Simulation summary

- V4MoWO16 (C2): HSE (remark: doubtful: it includes the strain energy of another functional's geometry) energy relative to the composition-weighted average of V₂WO₈ and V₂MoO₈ in their Cmm2 forms 1.154 meV atom⁻¹